First-principles data

[r2SCAN+rVV10] RbNd2AgS4 [Cmcm]: smallest splitting between the lowest and next conduction bands near the conduction band minimum = 0.00 eV, smallest principal value of the conduction-band effective mass tensor = 0.35 m0, largest principal value of the conduction-band effective mass tensor = 4.53 m0, absolute CBM offset between spin channels = 0.00 eV, energy separation to the next conduction band at the CBM = 0.10 eV, minimum splitting between the top two valence bands near the VBM = 0.07 eV